Calculated properties

At the optB88-vdW on rev-vdW-DF2 geometries level, an ordered monolayer of the alkyne C10H18 (R-C≡CH → RCC* + ½ H2, R = octyl) on (111) face of bare copper (grafting density 4.55 molecules/nm², 1 per simulation cell) (remark: not checked against measurements; noisy by about 0.05 eV) shows a work function of the unfunctionalized surface of 5.09 eV. At the r²SCAN + Kubo-Greenwood on PBEsol geometries level, Rh$_{65}$B$_{35}$ in the amorphous state (quenched from the melt, no thermal motion) (remark: this method missed its lab check on glasses; not fully relaxed; a learned potential made the glass) shows a residual resistivity of 106 μΩ cm. According to r²SCAN-D4//PBE0-D3(BJ), the gas-phase reaction ZrF4(CO) → ZrF4 + CO (remark: not checked against measurements) has a ΔH$_{diss}$(298 K) of the bond of 27.3 kJ mol⁻¹. According to DFT-LDA, an antiparallel bilayer of MoSe2 on WSe2 midway between AbA BaB and AbA CbC stacking (sites lettered from the bottom, anions in capitals, strained to a common lattice, in an applied vertical field D/ε0, positive upward, atoms held fixed) (remark: not checked against measurements) has an energy relative to AbA BaB stacking at 2 V/nm of 32.74 meV per unit cell. According to r²SCAN with semicore states, an O atom (bonded to 1 In, 1 Ga and 2 Zn at 1.98 to 2.42 Å) in amorphous oxide with a metal composition of In:Ga:Zn = 1:2:1 (pristine structure from quench run 3) (remark: such values missed their lab check; a learned potential made the glass) has a nuclear quadrupole coupling constant C_Q of ¹⁷O of -2.69 MHz. According to ωB97M-V/SMD//B3LYP-D4 with 12 explicit outer waters, the ligand exchange reaction [HfCl(OH)$_5$]²⁻ + Cl⁻ + H⁺ → [HfCl$_2$(OH)$_4$]²⁻ + H$_2$O in water (remark: not checked against measurements, and ωB97M-V/SMD's mean absolute error on binding constants is 1.8 log units) has a log K at 25 °C of 2.4 and a standard Gibbs free energy of reaction at 25 °C of -13.9 kJ mol⁻¹. According to scalar-relativistic r²SCAN, the N–Bi pair (neutral atoms, isolated) (lowest state identified, spin-unrestricted SCF) has a ⟨S²⟩ at 0.5 Å of 2.01, a ⟨S²⟩ at 0.6 Å of 2.01, a ⟨S²⟩ at 0.7 Å of 2.01, a ⟨S²⟩ at 0.8 Å of 2.01, a ⟨S²⟩ at 0.9 Å of 2.01 and a ⟨S²⟩ at 1 Å of 2.01. At the ωB97M-V/SMD//B3LYP-D4 level, the cleavage of the Ge–H bond in the SiGe cluster model GeH(SiH$_3$)F-H by aqueous F⁻ (plus 3 explicit H2O, etchant conc. 1 M, proceeding associatively) (remark: this method missed its lab check; the change with temperature is unreliable; ωB97M-V's barriers for Ge and SiGe are far above those from measured etch rates) shows a largest free energy barrier at 80 °C measured from the reactants or any preceding minimum of 156.8 kJ mol⁻¹ and a common logarithm of the transition-state theory (TST) rate per bond per second in 1 molar etchant at 80 °C of -10.3. At the ωB97M-V//ωB97X-D3(BJ) level, gaseous HfCp (name: (cyclopentadienyl)hafnium) (remark: not checked against measurements; more diffuse functions might bind the anion more) shows an adiabatic electron affinity (AEA) of 0.23 eV and a first VDE of the corresponding monoanion of 0.19 eV. At the transition-state theory on HSE06-D3(BJ)//r²SCAN+rVV10 level, the reaction O-[C3H9Si]* + Hf(NMe2)4 → O-Hf(NMe2)3* + [C3H9Si]NMe2 (Hf(NMe2)4 = tetrakis(dimethylamido)hafnium) at a full inhibitor layer of (dimethylamino)trimethylsilane (bound by SiMe3(NMe2) + H* → SiC3H9* + C2H7N; 3.4 per nm²) on amorphous InGaZnO$_4$ with 6.9×10¹⁴ OH/cm² (10 Pa gas pressure, 1.16 nm² cell) (remark: not checked against measurements; from a constrained structure, not a true saddle; one patch of a glass that a learned potential made; the slab has a lower form; with estimated vibrations) shows a log10 k$_{fwd}$ (k$_{fwd}$ in s⁻¹, adsorbed reactant) at 250 °C of -18.8. At the rev-vdW-DF2 level, the bond-breaking step NH$_3$* → NH$_2$* + H* on fluorine-precovered iridium (111), 13.6 F nm⁻² (lateral cell area: 1.03 nm²) shows a nitrogen-hydrogen distance in the activated complex (bond being broken) of 1.68 angstrom, an absolute value of the transition-state imaginary frequency, frozen slab of 1034 cm-1, a net Bader charge on the adsorbate in the activated complex of 0.21 e and a ZPE correction to E$_a$,fwd of -0.25 eV. At the ωB97M-V/SMD//B3LYP-D4 level, the reaction of F⁻(aq) with the low-k SiOCH model cluster Si(OSiH$_3$)$_2$(OH)-CH$_3$ that breaks the Si–C bond (plus 3 explicit H2O, etchant conc. 1 M, proceeding associatively) (remark: this method missed its lab check) shows a largest free energy barrier at 25 °C measured from the reactants or any preceding minimum of 169.6 kJ mol⁻¹, a common logarithm of the transition-state theory (TST) rate per bond per second in 1 molar etchant at 25 °C of -16.9 and a log_10 of the per-bond second-order Eyring rate constant (M⁻¹ s⁻¹) at 25 °C in the dilute limit of -16.9. At the r²SCAN-D4//ωB97X-D3(BJ) level, dissociative electron ionisation of an isolated BF molecule (products: B, F⁺, 2 e⁻) (remark: not checked against measurements) shows a thermodynamic energy threshold E$_{thr}$ at 0 K of 25.25 eV. At the r²SCAN level, the 90° basal-plane Shockley partial in hexagonal indium nitride (space group No. 186) (Burgers vector 1/3⟨1-100⟩, line along ⟨11-20⟩, glide plane (0001), core structure: glide set, with the double-period reconstruction, dipole array with cores 17 Å apart) (remark: not checked against measurements) shows a minimum relative change in atomic Voronoi volume at the N core, relative to bulk of -14.1 % and a max[(V$_{Voronoi}$ − V$_{bulk}$)/V$_{bulk}$] over atoms at the N core of 7.4 %. According to r²SCAN ΔSCF on r²SCAN+rVV10 geometries, a C atom (in C3H7Cl2Si; bonded to 2 H and 2 C) of reacted Si(nPr)Cl3 (split into C3H7Cl2Si (on Ru) and Cl (on Ru)) on bare Ru(0001) (coverage 0.99 per nm²) (remark: not checked against measurements; other products may be lower) has a core-level C 1s binding-energy shift (relative to C bonded to 2 H and 2 C in gaseous Si(nPr)Cl3, after adding the adsorbate-free surface's work function) of -1.46 eV, an initial-state part of the C 1s shift (relative to C bonded to 2 H and 2 C in gaseous Si(nPr)Cl3, after adding the adsorbate-free surface's work function) of 0.37 eV and a final-state (screening) part of the C 1s shift (relative to C bonded to 2 H and 2 C in gaseous Si(nPr)Cl3, after adding the adsorbate-free surface's work function) of -1.83 eV. According to r²SCAN+rVV10, dicobalt hexacarbonyl tert-butylacetylene adsorbed on a free monolayer of MoS2 (coverage 0.72 per nm², intact) has a Bader net charge on the adsorbed molecule or its fragments of -0.03 e and an adsorption-induced change in vacuum level, ΔE$_{vac}$ of 0.19 eV. According to r²SCAN, amorphous gallium zinc oxide (Ga:Zn = 5:1 in atomic ratio) with interstitial hydrogen (charge +1 (hydroxyl), O–Ga bond lengths 1.86 and 1.97 Å, H to next O 1.5 Å) (remark: a learned potential made the glass; this method's wavenumbers just missed their lab check) has a harmonic O-H stretching frequency of 2539 cm-1, an O-H bond length of 1.026 angstrom and a Bader charge of H of 0.65 e. At the HSE06 + Boltzmann transport with a constant mean free path level, hexagonal YNi$_2$Al$_3$ (space group No. 191) (r2SCAN lattice parameters and atomic positions) (remark: the same calculation in r2SCAN missed its lab check; the mean Hall coefficient's sign depends on the scattering that is assumed) shows an ordinary low-field Hall coefficient R$_H$ for B ∥ a at 295 K (negative for electrons) of 2.31 ×10⁻¹⁰ m³/C, a low-field ordinary Hall coeff. (295 K, B ∥ c, n-type negative) of -9.64 ×10⁻¹⁰ m³/C and a directionally averaged low-field Hall coefficient R$_0$ at T = 295 K of -1.67 ×10⁻¹⁰ m³/C. At the transition-state theory on r²SCAN+rVV10 level, the reaction N-H* + HfCp(NMe2)3 → N-Hf(C5H5)(NMe2)2* + HNMe2 (HfCp(NMe2)3 = (cyclopentadienyl)tris(dimethylamido)hafnium) at a full inhibitor layer of hexafluoroacetylacetone (enol) (bound by Hhfac + NH2* → C5HO2F6* + NH3; 1.7 per nm²) on a-Si$_3$N$_4$ surface bearing 4.3 NH$_2$ groups and 4.3 NH groups per nm² (10 Pa gas pressure, 1.16 nm² cell) (remark: not checked against measurements; a spectator ligand has slipped on or left its metal; an unconfirmed saddle; its edge-sharing tetrahedra may be unusually reactive; one patch of a glass that a learned potential made; the separated products may be too high; the slab has a lower form; with estimated vibrations) shows a log10 of the net rate per site in s⁻¹ at 150 °C, ignoring competing reactions of -20.3, a log10 of the net rate per site in s⁻¹ at 250 °C, ignoring competing reactions of -17.2 and a log10 of the net rate per site in s⁻¹ at 350 °C, ignoring competing reactions of -15.1. At the HSE06 on r²SCAN geometries level, an O atom (bonded to 3 In and 1 Zn at 2.02 to 2.28 Å) in amorphous oxide with a metal composition of In:Ga:Zn = 3:1:1 (pristine structure from quench run 3) (remark: such values missed their lab check; a learned potential made the glass) shows a nuclear quadrupole coupling constant C_Q of ¹⁷O of -2.27 MHz. According to CCSD(T) with measured sublimation enthalpies and rev-vdW-DF2's formation energy of the solid, the reaction Ti(CH3)2Cp2(g) + 3 [Al(CH3)2Cl]2(g) + 13/2 H2(g) → Al3Ti(s) + 3 Al(CH3)Cl2(g) + 2 CpH(g) + 11 CH4(g) has an enthalpy change of the reaction at 298 K of -1.58 eV. According to LAK on r²SCAN geometries, a Zn atom (bonded to 4 O; 3.99 Å from the defect) at interstitial H (charge -1; as a hydroxyl; nearest metals Ga at 2.4 Å, Zn at 2.6 Å, In at 2.8 Å, In at 2.9 Å and Ga at 3.2 Å) in amorphous In-Ga-Zn oxide (In:Ga:Zn = 1:4:1) (remark: such values missed their lab check; a learned potential made the glass; metals trap two of the electrons, and in HSE06 such forms are almost never as stable as charge +1) has a ⁶⁷Zn quadrupolar coupling constant C_Q of 33.9 MHz. At the PBE0-D3(BJ)//ωB97X-D3(BJ) level, the gas-phase dissociation MoCpCl2 → MoCpCl + Cl (remark: not checked against measurements) shows a bond strength (BDE, 0 K) of 3.91 eV. According to DFT-LDA, polar orthorhombic (Pca21) HfO2 with Ta on 3.12% of the cation sites and N on 1.56% of the anion sites (stress-free, one quasi-random Hf31TaO63N cell, uniform polarization reversal with oxygen crossing the cation planes, through Pbcm) (remark: the same calculation in r2SCAN+rVV10 missed its lab check; real films switch at far lower fields) has an E$_c$ (intrinsic, max. path slope, forward) of 20.3 MV/cm and an E$_c$ (intrinsic, max. path slope, backward) of 21.3 MV/cm. According to HSE06 (relaxed in HSE06), a-In-Ga-Zn-O (In:Ga:Zn = 1:3:6) containing an H_i defect (averaged over sites) (remark: a learned potential made the glass; not checked against measurements; the RPA puts such levels lower in energy) has an E$_c$ − E(+1/-1) (q = -1: hydride only) of -0.57 eV. At the ωB97M-V//ωB97X-D3(BJ) level, the gas-phase ion-pair formation e⁻ + HfCl(OMe) → HfCl⁺ + OCH3⁻ + e⁻ (remark: not checked against measurements; the spin-orbit correction may lower a closed shell slightly too much; spin-contaminated) shows a thermodynamic energy threshold E$_{thr}$ at 0 K of 10.84 eV. According to transition-state theory on ωB97M(2)//PBE0-D3(BJ), the gas-phase reaction TaI5 + H2O → TaI4(OH) + HI (remark: not checked against measurements; the barrier from the reactants' complex may be much higher) has a log10 k$_{eff}$ (s⁻¹) per molecule at 100 Pa co-reactant pressure and 200 °C of 0.1, a log10 k$_{eff}$ (s⁻¹) per molecule at 100 Pa co-reactant pressure and 300 °C of 0.5 and a log10 k$_{eff}$ (s⁻¹) per molecule at 100 Pa co-reactant pressure and 400 °C of 0.9. At the r²SCAN+rVV10//rev-vdW-DF2 level, the reaction SiH2OCH(CH2N(CH3)2)(CH3)* → SiHOCH(CH2N(CH3)2)(CH3)* + H* on Ni/Si-terminated NiSi(010) (axes b < a < c) (remark: the same calculation in rev-vdW-DF2 missed its lab check; further bonds break past the saddle) shows a reaction barrier measured from the adsorbed reactant of 0.37 eV. At the rev-vdW-DF2//r²SCAN+rVV10 level, the reaction CoCp(CO)2 → Co(C5H5)(CO)* + CO* (dissociative adsorption) on clean (111) surface of Rh (lateral cell area of 0.99 nm²) (remark: r2SCAN+rVV10 missed its lab check on barriers; its electronic state is in doubt; r2SCAN+rVV10's magnetism here may be an artefact) shows an activation barrier relative to the adsorbed state of 0.06 eV, an E$_{TS}$ relative to separated reactants of -2.76 eV and an E$_a$,rev of 0.67 eV. According to scalar-relativistic PBE0, the Si–Y pair (neutral atoms, isolated) (lowest-energy electronic solution found, vs. two non-interacting atoms) (remark: not checked against measurements) has an interaction energy at a separation of 0.2 Å of 10169.7 eV, an interaction energy at a separation of 0.25 Å of 6259.2 eV, an interaction energy at a separation of 0.3 Å of 4075.6 eV, an interaction energy at a separation of 0.35 Å of 2800.6 eV, an interaction energy at a separation of 0.4 Å of 2015.3 eV and an interaction energy at a separation of 0.45 Å of 1490.0 eV. According to RPBE//r²SCAN+rVV10, the reaction PH3(g) → PH2* + H* (dissociative adsorption) at the two atoms of one dimer (bare Si and bare Si) on clean silicon (001) 2×1 surface with one arsenic atom just beneath the site (lateral cell area of 2.36 nm²) (remark: not checked against measurements) has an adsorption energy before reaction (negative if bound) of -0.66 eV. According to HSE, N-decorated O vacancy near the interface of amorphous HfO$_2$ on amorphous In$_3$GaZn$_2$O$_8$ (within non-crystalline In$_3$GaZn$_2$O$_8$, 0.5 Å from interface no. 1) (remark: one site in one model) has a M$_{tot}$ (spin) for charge state 0 of 1 μB, a minimum bond length at the N atom (N–Ga bond), charge state 0 of 1.865 angstrom, an IAO charge of the N atom, charge state 0 of -0.86 e and a largest local magnetic moment by Hirshfeld analysis, on N, charge state 0 of 0.77 μB.